Simulation summary

r²SCAN+rVV10 predicts that a surface Ga atom (bonded to 4 O, and to O of the adsorbate; 2.2 Å below the adsorbate-free surface's top heavy atom) beside the adsorbed product of the step O-InCl2* + H2O → O-InCl(OH)* + HCl (earlier: InCl3 monomer binds at O-H and loses Cl as HCl) on a-InGaZnO4 functionalized with OH at 6.9 groups/nm² (adsorbed at an areal density of 0.86/nm²) (remark: one small patch, and a learned potential made the glass; the surface is metastable, as it has a lower form; the product may have lower forms) has a shortest bond length Ga-O of 1.84 Å, a longest bond length Ga-O of 2.02 Å and a bond length Ga-O (to the adsorbate) of 2.04 Å.